{"formula": "4H-silicon carbide", "case": "lithium substitutional on carbon (Li_C), 4H polytype, quasi-cubic (k) C site, charge +3, Li relaxed off the site, like an interstitial beside a vacancy, no free-carrier scattering, 1e20 defects/cm³", "xc": "r2SCAN + T-matrix and Boltzmann transport", "remark": "this method missed its lab check on dopants that give free carriers; the defect's scattering is probably a little low", "κ_lat perpendicular to c at room temperature [W/(m K)]": 172, "lattice thermal conductivity along the c axis at room temperature [W/(m K)]": 157}
{"formula": "gaseous [ZnCl2]2", "case": "name: zinc dichloride dimer", "xc": "binary-encounter-Bethe (BEB) theory on Hartree-Fock orbitals with an ωB97M-V threshold", "remark": "not checked against measurements", "total ionisation cross section σ_ion for 12 eV electrons [Å²]": 0.128, "total ionisation cross section σ_ion for 15 eV electrons [Å²]": 1.70, "total ionisation cross section σ_ion for 20 eV electrons [Å²]": 5.53, "total ionisation cross section σ_ion for 30 eV electrons [Å²]": 10.7, "total ionisation cross section σ_ion for 50 eV electrons [Å²]": 15.2, "total ionisation cross section σ_ion for 70 eV electrons [Å²]": 16.3}
{"formula": "O interstitial in an amorphous In-Zn mixed oxide (In:Zn = 1:5 by moles of metal)", "case": "at a site where it rests at charge 0 as a peroxide ion, with O bonded to Zn at 1.96 Å, Zn at 2.01 Å, Zn at 2.17 Å, and O bonded to Zn at 2.05 Å, In at 2.20 Å", "xc": "DFT-r2SCAN", "remark": "a learned potential made the glass; not checked against measurements, and a related check on crystals missed; a single hole may be bound too weakly; one site in one model; a lower form of another sort isn't counted", "(−/0) level's depth below the conduction band minimum [eV]": 0.37, "(2−/−) level's depth below the conduction band minimum [eV]": 0.59, "(−/0) level relative to the valence band maximum [eV]": 0.46, "(2−/−) level relative to the valence band maximum [eV]": 0.24}
{"formula": "glassy InGaZnO4", "case": "In atom (neighbours O at 2.06, 2.19, 2.20 and 2.20 Å; nearest metal Zn at 3.00 Å; 2.22 Å from the defect) with the most spin in its sphere at an O vacancy (charge +1; the missing O was bonded to 1 In and 3 Zn; nearest metals Zn at 1.9 Å, Zn at 2.0 Å, In at 2.2 Å, Zn at 2.4 Å and Ga at 3.4 Å)", "xc": "DFT-r2SCAN", "remark": "a learned potential made the glass; it may ionize in a larger cell; this form is never the stable one in HSE06", "spin-up minus spin-down s-electron count in the atomic PAW sphere [electrons]": 0.145, "p spin population ρp inside the atom's PAW sphere [electrons]": 0.046, "l = 2 spin population in the atom's PAW augmentation sphere [electrons]": 0.001}
{"formula": "the aqueous cleavage of the Y-O bond of YCl2(H2O)-OY(OH)2(H2O) (a cluster model of Y2O3) by HF2⁻", "case": "3 further explicit waters, etchant at 1 mol/L, a path on which the metal first binds the new group", "xc": "r2SCAN-D4/SMD//B3LYP-D4", "remark": "this method missed its lab check; the metal has fewer neighbors than in many solids, so may react far more easily than its film; the metal may hold too few waters; ωB97M-V's barriers on metals are below measured ones; forms with a further bridge, which can be much lower, were left out", "Δ‡G at 25 °C (greatest increase from the reactants or any preceding local minimum) [kJ mol⁻¹]": 45.7, "log10 of the Eyring rate constant per bond (s⁻¹) at 25 °C and 1 M etchant": 4.8}
{"formula": "shorted capacitor of wurtzite Al0.67Sc0.33N (0001) on Ti-ended TiN(111) and under Ru(0001)", "case": "8 cation planes thick, ordered alloy with zigzag chains of the rarer cation, rock-salt TiN and hcp Ru strained to fit the film, abrupt single-domain model, at the bottom electrode", "xc": "TASK on r2SCAN+rVV10 geometries", "remark": "the same calculation in r2SCAN+rVV10 missed its lab check; the bottom electrode is strained by up to 5.6%; includes any change in the interface's bonding", "ferroelectric modulation of the electron barrier height (polarisation away from minus towards the electrode) [eV]": -1.16}
{"formula": "zinc-blende aluminum arsenide", "sg": "F-43m, No. 216", "case": "ruthenium substitutional on aluminum (Ru_Al), with the pure elements as reservoirs", "xc": "r2SCAN with HSE06 band edges", "remark": "not checked against measurements", "energy of defect formation with the Fermi level at the gap centre [eV]": 2.96, "ground-state defect charge for EF − EV = Eg/2 [e]": 0.00}
{"formula": "the aqueous equilibrium [MoO4]²⁻ + C6H5NO2 ⇌ [MoO3(C6H4NO2)(OH)]²⁻", "case": "ligand, in any protonation state: picolinate", "xc": "DLPNO-CCSD(T)/CBS//B3LYP-D4 plus ωB97M-V/SMD solvation with no outer waters", "remark": "not checked against measurements, and ωB97M-V/SMD's mean absolute error on binding constants is 8.1 log units", "logarithmic equilibrium constant log K at 25 °C": 0.5}
{"formula": "gas-phase dissociative ionization e⁻ + BCl2(OEt) → BCl(OEt)⁺ + Cl + 2 e⁻", "xc": "r2SCAN-D4//ωB97X-D3(BJ)", "remark": "not checked against measurements", "thermodynamic threshold (T = 0 K) [eV]": 11.57}
{"formula": "O vacancy close to the SiO2/GaN interface for the two polar orientations of GaN", "case": "2.5 Å into the amorphous SiO2 from interface 1, the Ga face, (0001), of GaN against SiO2, at a site bonded to 2 Si", "xc": "HISS", "remark": "one site in one model; a metastable level in HSE06; the same calculation in HSE06 missed its lab check", "E(+1/0) − EV, with EV of GaN [eV]": 1.30}
{"formula": "N2O adsorbed on β-Si3N4(0001) with 6.0 NH2 and 6.0 NH per nm²", "case": "coverage 0.67 per nm², intact", "xc": "RPBE-D3//r2SCAN+rVV10", "remark": "not checked against measurements", "electronic adsorption energy ΔE_ads, exothermic negative [eV]": -0.23}
{"formula": "bare copper(111)", "case": "reaction C4H10N* → C4H9* + HN* at a full inhibitor layer of butylamine (bound by BuNH2 → C4H10N* + ½ H2; 6.1 per nm²), 1.48 nm² cell", "xc": "r2SCAN+rVV10", "remark": "this method missed its lab check on layers' densities and losses", "activation barrier [eV]": 2.13}
{"formula": "cyclo[CCCCHCHCH] adsorbed on Mo(321)", "xc": "rev-vdW-DF2", "remark": "this method missed its lab check", "formation energy ΔEf with respect to gaseous CH4 and H2 [eV]": 5.32}
{"formula": "bare ruthenium(0001)", "case": "reaction [C2H3O2]* + Ru(chd)(CO)3 → [C2H3O2]Ru(chd)(CO)2* + CO (Ru(chd)(CO)3 = tricarbonyl(1,3-cyclohexadiene)ruthenium) at a full inhibitor layer of acetic acid (bound by AcOH → C2H3O2* + ½ H2; 7.6 per nm²), 1.57 nm² cell, gas at 10 Pa", "xc": "transition-state theory on r2SCAN+rVV10", "remark": "not checked against measurements; an unconfirmed saddle; with estimated vibrations", "log10 of the net turnover frequency in s⁻¹ at 150 °C, neglecting competing reactions": -26.6, "log10 of the net turnover frequency in s⁻¹ at 250 °C, neglecting competing reactions": -22.3, "log10 of the net turnover frequency in s⁻¹ at 350 °C, neglecting competing reactions": -19.3}
{"formula": "single Ag atom on unsupported pristine trigonal-prismatic (1H) monolayer WSe2 at 2% equibiaxial tensile strain", "xc": "RPBE on r2SCAN+rVV10 geometries", "remark": "not checked against measurements", "penetration barrier through the sheet from the landing site [eV]": 3.98}
{"formula": "amorphous InGaZnO_x (In/Ga/Zn molar ratio 10/1/1)", "case": "In atom (bonded to 5 O and 1 H; to 5 O without the defect; 1.98 Å from the defect) at interstitial H (charge -1; as H on metal; nearest metals In at 1.9 Å, In at 2.0 Å, Ga at 2.8 Å, Ga at 3.0 Å and In at 3.1 Å)", "xc": "DFT-r2SCAN", "remark": "not checked against measurements; a learned potential made the glass; usually not the lowest form at this charge; without the cell's charged background, about 0.2 eV higher per unit of positive charge; with the core hole its sign may differ", "In 1s binding energy shift in the initial-state approximation, relative to the In mean in the pristine film [eV]": 0.05, "initial-state chemical shift of the In 1s XPS binding energy from the same atom's defect-free value [eV]": -0.07}